DFT results

Li<sub>3</sub>Ta<sub>3</sub>Te<sub>10</sub>W<sub>2</sub> (#8), temperature: 300
functional: Boltzmann equation in PET-MAD, on a structure that the potential relaxed and DFT didn't
mean lattice thermal conductivity κ<sub>L</sub> at room temperature (BTE, machine learning potential): 1.99 W/(m·K)
mean phonon thermal conductivity κ<sub>ph</sub> at room temperature for isotopically pure material (Boltzmann transport, machine-learned force field): 2.00 W/(m·K)
mean frequency-normalised phonon linewidth at room temperature from MLIP-based Boltzmann transport: 5.06 %
relative coherence contribution to the lattice thermal conductivity at room temperature (BTE, machine-learned potential): 8.61 %
τ<sub>4ph</sub>⁻¹/τ<sub>tot</sub>⁻¹ for heat-carrying phonons at room temperature (machine-learned potential, Boltzmann equation): 9.9 %
mean free path above which phonons carry half of the heat at room temperature (Boltzmann transport, machine-learned potential): 16.7 nm

Ca2V5O14 (P1), temperature: 300
functional: Boltzmann equation in PET-OMat, on a structure that the potential relaxed and DFT didn't
remark: without scattering by spins
mean lattice thermal conductivity κ<sub>L</sub> at room temperature (BTE, machine learning potential): 1.30 W/(m·K)
highest principal lattice thermal conductivity at room temperature from the Peierls–Boltzmann equation with a machine-learned force field: 1.72 W/(m·K)
lattice thermal conductivity along the least conductive direction at room temperature (BTE, machine-learned potential): 0.82 W/(m·K)
highest-to-lowest directional ratio of lattice thermal conductivity κ<sub>l</sub> at room temperature obtained by solving the BTE with a machine learning potential (MLP): 2.09
mean phonon thermal conductivity κ<sub>ph</sub> at room temperature for isotopically pure material (Boltzmann transport, machine-learned force field): 1.30 W/(m·K)
300 K lattice thermal conductivity (LTC) along a from the Peierls–Boltzmann equation using a machine-learned potential: 1.70 W/(m·K)

AlCoO<sub>3</sub> (#148), temperature: 300
functional: Boltzmann equation in PET-MAD, on a structure that the potential relaxed and DFT didn't
mean lattice thermal conductivity κ<sub>L</sub> at room temperature (BTE, machine learning potential): 35.46 W/(m·K)
highest principal lattice thermal conductivity at room temperature from the Peierls–Boltzmann equation with a machine-learned force field: 36.12 W/(m·K)
lattice thermal conductivity along the least conductive direction at room temperature (BTE, machine-learned potential): 34.14 W/(m·K)
highest-to-lowest directional ratio of lattice thermal conductivity κ<sub>l</sub> at room temperature obtained by solving the BTE with a machine learning potential (MLP): 1.06
mean phonon thermal conductivity κ<sub>ph</sub> at room temperature for isotopically pure material (Boltzmann transport, machine-learned force field): 35.49 W/(m·K)
mean frequency-normalised phonon linewidth at room temperature from MLIP-based Boltzmann transport: 0.55 %

CsRb<sub>2</sub>Re<sub>4</sub>Se<sub>10</sub>Tl (#146), temperature: 300
functional: Boltzmann equation in PET-MAD, on a structure that the potential relaxed and DFT didn't
mean lattice thermal conductivity κ<sub>L</sub> at room temperature (BTE, machine learning potential): 0.20 W/(m·K)
highest principal lattice thermal conductivity at room temperature from the Peierls–Boltzmann equation with a machine-learned force field: 0.20 W/(m·K)
lattice thermal conductivity along the least conductive direction at room temperature (BTE, machine-learned potential): 0.20 W/(m·K)
highest-to-lowest directional ratio of lattice thermal conductivity κ<sub>l</sub> at room temperature obtained by solving the BTE with a machine learning potential (MLP): 1.01
mean phonon thermal conductivity κ<sub>ph</sub> at room temperature for isotopically pure material (Boltzmann transport, machine-learned force field): 0.20 W/(m·K)
mean frequency-normalised phonon linewidth at room temperature from MLIP-based Boltzmann transport: 5.40 %

HfGeO4 (I41/amd), temperature: 300
functional: Boltzmann equation in PET-MAD, on a structure that the potential relaxed and DFT didn't
mean lattice thermal conductivity κ<sub>L</sub> at room temperature (BTE, machine learning potential): 13.92 W/(m·K)
highest principal lattice thermal conductivity at room temperature from the Peierls–Boltzmann equation with a machine-learned force field: 16.57 W/(m·K)
lattice thermal conductivity along the least conductive direction at room temperature (BTE, machine-learned potential): 12.60 W/(m·K)
highest-to-lowest directional ratio of lattice thermal conductivity κ<sub>l</sub> at room temperature obtained by solving the BTE with a machine learning potential (MLP): 1.32
mean phonon thermal conductivity κ<sub>ph</sub> at room temperature for isotopically pure material (Boltzmann transport, machine-learned force field): 14.04 W/(m·K)
mean frequency-normalised phonon linewidth at room temperature from MLIP-based Boltzmann transport: 1.28 %

AsCsK<sub>2</sub>Te<sub>3</sub> (#198), temperature: 300
functional: Boltzmann equation in PET-MAD, on a structure that the potential relaxed and DFT didn't
mean lattice thermal conductivity κ<sub>L</sub> at room temperature (BTE, machine learning potential): 0.27 W/(m·K)
highest principal lattice thermal conductivity at room temperature from the Peierls–Boltzmann equation with a machine-learned force field: 0.27 W/(m·K)
lattice thermal conductivity along the least conductive direction at room temperature (BTE, machine-learned potential): 0.27 W/(m·K)
highest-to-lowest directional ratio of lattice thermal conductivity κ<sub>l</sub> at room temperature obtained by solving the BTE with a machine learning potential (MLP): 1.00
mean phonon thermal conductivity κ<sub>ph</sub> at room temperature for isotopically pure material (Boltzmann transport, machine-learned force field): 0.27 W/(m·K)
mean frequency-normalised phonon linewidth at room temperature from MLIP-based Boltzmann transport: 4.61 %

CdSnP<sub>2</sub> (cadmium tin phosphide) (#115), temperature: 300, grain: 20
functional: Boltzmann equation in PET-MAD, on a structure that the potential relaxed and DFT didn't
mean lattice thermal conductivity κ<sub>L</sub> at room temperature (BTE, machine learning potential): 20.59 W/(m·K)
highest principal lattice thermal conductivity at room temperature from the Peierls–Boltzmann equation with a machine-learned force field: 21.04 W/(m·K)
lattice thermal conductivity along the least conductive direction at room temperature (BTE, machine-learned potential): 19.71 W/(m·K)
highest-to-lowest directional ratio of lattice thermal conductivity κ<sub>l</sub> at room temperature obtained by solving the BTE with a machine learning potential (MLP): 1.07
mean phonon thermal conductivity κ<sub>ph</sub> at room temperature for isotopically pure material (Boltzmann transport, machine-learned force field): 21.99 W/(m·K)
mean frequency-normalised phonon linewidth at room temperature from MLIP-based Boltzmann transport: 0.45 %
experimental value: CdSnP2 (chalcopyrite, I-42d): thermal conductivity 14 W/(m K) (300 K)

CaCuHf<sub>2</sub>O<sub>6</sub> (#65), temperature: 300
functional: Boltzmann equation in PET-OMat, on a structure that the potential relaxed and DFT didn't
mean lattice thermal conductivity κ<sub>L</sub> at room temperature (BTE, machine learning potential): 4.92 W/(m·K)
mean phonon thermal conductivity κ<sub>ph</sub> at room temperature for isotopically pure material (Boltzmann transport, machine-learned force field): 4.94 W/(m·K)
mean frequency-normalised phonon linewidth at room temperature from MLIP-based Boltzmann transport: 5.92 %
relative coherence contribution to the lattice thermal conductivity at room temperature (BTE, machine-learned potential): 7.93 %
τ<sub>4ph</sub>⁻¹/τ<sub>tot</sub>⁻¹ for heat-carrying phonons at room temperature (machine-learned potential, Boltzmann equation): 14.3 %
mean free path above which phonons carry half of the heat at room temperature (Boltzmann transport, machine-learned potential): 16.7 nm

Sr3PbHf4O12 (Pm), temperature: 300
functional: Boltzmann equation in PET-MAD, on a structure that the potential relaxed and DFT didn't
mean lattice thermal conductivity κ<sub>L</sub> at room temperature (BTE, machine learning potential): 2.13 W/(m·K)
highest principal lattice thermal conductivity at room temperature from the Peierls–Boltzmann equation with a machine-learned force field: 2.34 W/(m·K)
lattice thermal conductivity along the least conductive direction at room temperature (BTE, machine-learned potential): 1.87 W/(m·K)
highest-to-lowest directional ratio of lattice thermal conductivity κ<sub>l</sub> at room temperature obtained by solving the BTE with a machine learning potential (MLP): 1.25
mean phonon thermal conductivity κ<sub>ph</sub> at room temperature for isotopically pure material (Boltzmann transport, machine-learned force field): 2.14 W/(m·K)
mean frequency-normalised phonon linewidth at room temperature from MLIP-based Boltzmann transport: 3.95 %

OSc<sub>2</sub>Se<sub>2</sub> (#147), temperature: 300
functional: Boltzmann equation in PET-MAD, on a structure that the potential relaxed and DFT didn't
mean lattice thermal conductivity κ<sub>L</sub> at room temperature (BTE, machine learning potential): 2.34 W/(m·K)
highest principal lattice thermal conductivity at room temperature from the Peierls–Boltzmann equation with a machine-learned force field: 2.49 W/(m·K)
lattice thermal conductivity along the least conductive direction at room temperature (BTE, machine-learned potential): 2.06 W/(m·K)
highest-to-lowest directional ratio of lattice thermal conductivity κ<sub>l</sub> at room temperature obtained by solving the BTE with a machine learning potential (MLP): 1.21
mean phonon thermal conductivity κ<sub>ph</sub> at room temperature for isotopically pure material (Boltzmann transport, machine-learned force field): 2.36 W/(m·K)
mean frequency-normalised phonon linewidth at room temperature from MLIP-based Boltzmann transport: 2.28 %

AgAuLa<sub>2</sub>Te<sub>4</sub> (#4), temperature: 300
functional: Boltzmann equation in PET-MAD, on a structure that the potential relaxed and DFT didn't
mean lattice thermal conductivity κ<sub>L</sub> at room temperature (BTE, machine learning potential): 0.44 W/(m·K)
highest principal lattice thermal conductivity at room temperature from the Peierls–Boltzmann equation with a machine-learned force field: 0.54 W/(m·K)
lattice thermal conductivity along the least conductive direction at room temperature (BTE, machine-learned potential): 0.37 W/(m·K)
highest-to-lowest directional ratio of lattice thermal conductivity κ<sub>l</sub> at room temperature obtained by solving the BTE with a machine learning potential (MLP): 1.46
mean phonon thermal conductivity κ<sub>ph</sub> at room temperature for isotopically pure material (Boltzmann transport, machine-learned force field): 0.44 W/(m·K)
mean frequency-normalised phonon linewidth at room temperature from MLIP-based Boltzmann transport: 6.27 %

B<sub>4</sub>BiHf<sub>2</sub>O<sub>12</sub>Tl (#148), temperature: 300
functional: Boltzmann equation in PET-MAD, on a structure that the potential relaxed and DFT didn't
mean lattice thermal conductivity κ<sub>L</sub> at room temperature (BTE, machine learning potential): 1.60 W/(m·K)
highest principal lattice thermal conductivity at room temperature from the Peierls–Boltzmann equation with a machine-learned force field: 2.12 W/(m·K)
lattice thermal conductivity along the least conductive direction at room temperature (BTE, machine-learned potential): 0.56 W/(m·K)
highest-to-lowest directional ratio of lattice thermal conductivity κ<sub>l</sub> at room temperature obtained by solving the BTE with a machine learning potential (MLP): 3.77
mean phonon thermal conductivity κ<sub>ph</sub> at room temperature for isotopically pure material (Boltzmann transport, machine-learned force field): 1.62 W/(m·K)
mean frequency-normalised phonon linewidth at room temperature from MLIP-based Boltzmann transport: 3.35 %

Be4S5 (C2/c), temperature: 300
functional: Boltzmann equation in PET-MAD, on a structure that the potential relaxed and DFT didn't
mean lattice thermal conductivity κ<sub>L</sub> at room temperature (BTE, machine learning potential): 48.73 W/(m·K)
highest principal lattice thermal conductivity at room temperature from the Peierls–Boltzmann equation with a machine-learned force field: 56.44 W/(m·K)
lattice thermal conductivity along the least conductive direction at room temperature (BTE, machine-learned potential): 35.47 W/(m·K)
highest-to-lowest directional ratio of lattice thermal conductivity κ<sub>l</sub> at room temperature obtained by solving the BTE with a machine learning potential (MLP): 1.59
mean phonon thermal conductivity κ<sub>ph</sub> at room temperature for isotopically pure material (Boltzmann transport, machine-learned force field): 50.98 W/(m·K)
mean frequency-normalised phonon linewidth at room temperature from MLIP-based Boltzmann transport: 0.40 %

CsSn3Sb3 (Pnma), temperature: 300
functional: Boltzmann equation in PET-MAD, on a structure that the potential relaxed and DFT didn't
mean lattice thermal conductivity κ<sub>L</sub> at room temperature (BTE, machine learning potential): 0.93 W/(m·K)
highest principal lattice thermal conductivity at room temperature from the Peierls–Boltzmann equation with a machine-learned force field: 1.96 W/(m·K)
lattice thermal conductivity along the least conductive direction at room temperature (BTE, machine-learned potential): 0.34 W/(m·K)
highest-to-lowest directional ratio of lattice thermal conductivity κ<sub>l</sub> at room temperature obtained by solving the BTE with a machine learning potential (MLP): 5.80
mean phonon thermal conductivity κ<sub>ph</sub> at room temperature for isotopically pure material (Boltzmann transport, machine-learned force field): 0.94 W/(m·K)
mean frequency-normalised phonon linewidth at room temperature from MLIP-based Boltzmann transport: 1.51 %

Au<sub>3</sub>BiO<sub>6</sub> (#12), temperature: 300
functional: Boltzmann equation in PET-MAD, on a structure that the potential relaxed and DFT didn't
mean lattice thermal conductivity κ<sub>L</sub> at room temperature (BTE, machine learning potential): 4.92 W/(m·K)
highest principal lattice thermal conductivity at room temperature from the Peierls–Boltzmann equation with a machine-learned force field: 6.68 W/(m·K)
lattice thermal conductivity along the least conductive direction at room temperature (BTE, machine-learned potential): 1.57 W/(m·K)
highest-to-lowest directional ratio of lattice thermal conductivity κ<sub>l</sub> at room temperature obtained by solving the BTE with a machine learning potential (MLP): 4.26
mean phonon thermal conductivity κ<sub>ph</sub> at room temperature for isotopically pure material (Boltzmann transport, machine-learned force field): 4.93 W/(m·K)
mean frequency-normalised phonon linewidth at room temperature from MLIP-based Boltzmann transport: 3.20 %

GeRu<sub>2</sub>Si (#4), temperature: 300
functional: Boltzmann equation in PET-MAD, on a structure that the potential relaxed and DFT didn't
mean lattice thermal conductivity κ<sub>L</sub> at room temperature (BTE, machine learning potential): 6.55 W/(m·K)
highest principal lattice thermal conductivity at room temperature from the Peierls–Boltzmann equation with a machine-learned force field: 6.72 W/(m·K)
lattice thermal conductivity along the least conductive direction at room temperature (BTE, machine-learned potential): 6.22 W/(m·K)
highest-to-lowest directional ratio of lattice thermal conductivity κ<sub>l</sub> at room temperature obtained by solving the BTE with a machine learning potential (MLP): 1.08
mean phonon thermal conductivity κ<sub>ph</sub> at room temperature for isotopically pure material (Boltzmann transport, machine-learned force field): 6.69 W/(m·K)
mean frequency-normalised phonon linewidth at room temperature from MLIP-based Boltzmann transport: 1.20 %

delafossite CuInO2 (R-3m), temperature: 300, grain: 50
functional: Boltzmann equation in PET-MAD, on a structure that the potential relaxed and DFT didn't
mean lattice thermal conductivity κ<sub>L</sub> at room temperature (BTE, machine learning potential): 18.20 W/(m·K)
highest principal lattice thermal conductivity at room temperature from the Peierls–Boltzmann equation with a machine-learned force field: 25.13 W/(m·K)
lattice thermal conductivity along the least conductive direction at room temperature (BTE, machine-learned potential): 14.73 W/(m·K)
highest-to-lowest directional ratio of lattice thermal conductivity κ<sub>l</sub> at room temperature obtained by solving the BTE with a machine learning potential (MLP): 1.71
mean phonon thermal conductivity κ<sub>ph</sub> at room temperature for isotopically pure material (Boltzmann transport, machine-learned force field): 18.58 W/(m·K)
mean frequency-normalised phonon linewidth at room temperature from MLIP-based Boltzmann transport: 1.40 %

Ge<sub>2</sub>O<sub>16</sub>ThZr<sub>5</sub> (#3), temperature: 300
functional: Boltzmann equation in PET-MAD, on a structure that the potential relaxed and DFT didn't
mean lattice thermal conductivity κ<sub>L</sub> at room temperature (BTE, machine learning potential): 2.35 W/(m·K)
highest principal lattice thermal conductivity at room temperature from the Peierls–Boltzmann equation with a machine-learned force field: 3.02 W/(m·K)
lattice thermal conductivity along the least conductive direction at room temperature (BTE, machine-learned potential): 1.44 W/(m·K)
highest-to-lowest directional ratio of lattice thermal conductivity κ<sub>l</sub> at room temperature obtained by solving the BTE with a machine learning potential (MLP): 2.09
mean phonon thermal conductivity κ<sub>ph</sub> at room temperature for isotopically pure material (Boltzmann transport, machine-learned force field): 2.36 W/(m·K)
mean frequency-normalised phonon linewidth at room temperature from MLIP-based Boltzmann transport: 2.98 %

HLaP<sub>2</sub>Si (#29), temperature: 300
functional: Boltzmann equation in PET-MAD, on a structure that the potential relaxed and DFT didn't
mean lattice thermal conductivity κ<sub>L</sub> at room temperature (BTE, machine learning potential): 7.31 W/(m·K)
highest principal lattice thermal conductivity at room temperature from the Peierls–Boltzmann equation with a machine-learned force field: 10.21 W/(m·K)
lattice thermal conductivity along the least conductive direction at room temperature (BTE, machine-learned potential): 3.95 W/(m·K)
highest-to-lowest directional ratio of lattice thermal conductivity κ<sub>l</sub> at room temperature obtained by solving the BTE with a machine learning potential (MLP): 2.59
mean phonon thermal conductivity κ<sub>ph</sub> at room temperature for isotopically pure material (Boltzmann transport, machine-learned force field): 7.34 W/(m·K)
mean frequency-normalised phonon linewidth at room temperature from MLIP-based Boltzmann transport: 1.17 %

Ba<sub>3</sub>InLaLu<sub>2</sub>O<sub>9</sub> (#146), temperature: 300
functional: Boltzmann equation in PET-MAD, on a structure that the potential relaxed and DFT didn't
mean lattice thermal conductivity κ<sub>L</sub> at room temperature (BTE, machine learning potential): 1.25 W/(m·K)
highest principal lattice thermal conductivity at room temperature from the Peierls–Boltzmann equation with a machine-learned force field: 1.48 W/(m·K)
lattice thermal conductivity along the least conductive direction at room temperature (BTE, machine-learned potential): 1.13 W/(m·K)
highest-to-lowest directional ratio of lattice thermal conductivity κ<sub>l</sub> at room temperature obtained by solving the BTE with a machine learning potential (MLP): 1.31
mean phonon thermal conductivity κ<sub>ph</sub> at room temperature for isotopically pure material (Boltzmann transport, machine-learned force field): 1.25 W/(m·K)
mean frequency-normalised phonon linewidth at room temperature from MLIP-based Boltzmann transport: 6.05 %

Ge<sub>2</sub>O<sub>6</sub>Ti (#136), temperature: 300
functional: Boltzmann equation in PET-MAD, on a structure that the potential relaxed and DFT didn't
mean lattice thermal conductivity κ<sub>L</sub> at room temperature (BTE, machine learning potential): 19.86 W/(m·K)
highest principal lattice thermal conductivity at room temperature from the Peierls–Boltzmann equation with a machine-learned force field: 23.98 W/(m·K)
lattice thermal conductivity along the least conductive direction at room temperature (BTE, machine-learned potential): 17.81 W/(m·K)
highest-to-lowest directional ratio of lattice thermal conductivity κ<sub>l</sub> at room temperature obtained by solving the BTE with a machine learning potential (MLP): 1.35
mean phonon thermal conductivity κ<sub>ph</sub> at room temperature for isotopically pure material (Boltzmann transport, machine-learned force field): 20.29 W/(m·K)
mean frequency-normalised phonon linewidth at room temperature from MLIP-based Boltzmann transport: 1.52 %

BeSe (F-43m), temperature: 300, grain: 20
functional: Boltzmann equation in PET-MAD, on a structure that the potential relaxed and DFT didn't
mean lattice thermal conductivity κ<sub>L</sub> at room temperature (BTE, machine learning potential): 103.67 W/(m·K)
highest principal lattice thermal conductivity at room temperature from the Peierls–Boltzmann equation with a machine-learned force field: 103.67 W/(m·K)
lattice thermal conductivity along the least conductive direction at room temperature (BTE, machine-learned potential): 103.67 W/(m·K)
highest-to-lowest directional ratio of lattice thermal conductivity κ<sub>l</sub> at room temperature obtained by solving the BTE with a machine learning potential (MLP): 1.00
mean phonon thermal conductivity κ<sub>ph</sub> at room temperature for isotopically pure material (Boltzmann transport, machine-learned force field): 244.09 W/(m·K)
mean frequency-normalised phonon linewidth at room temperature from MLIP-based Boltzmann transport: 0.18 %

Ni<sub>2</sub>GeO<sub>4</sub> (nickel germanate) (#227), temperature: 300
functional: Boltzmann equation in PET-OMat, on a structure that the potential relaxed and DFT didn't
mean lattice thermal conductivity κ<sub>L</sub> at room temperature (BTE, machine learning potential): 28.53 W/(m·K)
highest principal lattice thermal conductivity at room temperature from the Peierls–Boltzmann equation with a machine-learned force field: 28.53 W/(m·K)
lattice thermal conductivity along the least conductive direction at room temperature (BTE, machine-learned potential): 28.53 W/(m·K)
highest-to-lowest directional ratio of lattice thermal conductivity κ<sub>l</sub> at room temperature obtained by solving the BTE with a machine learning potential (MLP): 1.00
mean phonon thermal conductivity κ<sub>ph</sub> at room temperature for isotopically pure material (Boltzmann transport, machine-learned force field): 29.40 W/(m·K)
mean frequency-normalised phonon linewidth at room temperature from MLIP-based Boltzmann transport: 1.08 %

MgSb<sub>2</sub> (#98), temperature: 300
functional: Boltzmann equation in PET-MAD, on a structure that the potential relaxed and DFT didn't
mean lattice thermal conductivity κ<sub>L</sub> at room temperature (BTE, machine learning potential): 3.88 W/(m·K)
highest principal lattice thermal conductivity at room temperature from the Peierls–Boltzmann equation with a machine-learned force field: 4.75 W/(m·K)
lattice thermal conductivity along the least conductive direction at room temperature (BTE, machine-learned potential): 3.44 W/(m·K)
highest-to-lowest directional ratio of lattice thermal conductivity κ<sub>l</sub> at room temperature obtained by solving the BTE with a machine learning potential (MLP): 1.38
mean phonon thermal conductivity κ<sub>ph</sub> at room temperature for isotopically pure material (Boltzmann transport, machine-learned force field): 3.92 W/(m·K)
mean frequency-normalised phonon linewidth at room temperature from MLIP-based Boltzmann transport: 1.00 %